MACE-MPA-0 (machine-learned potential) gives Fe3SiZr2 in P63/mmc, no. 194 an E_f of -0.53 eV/atom.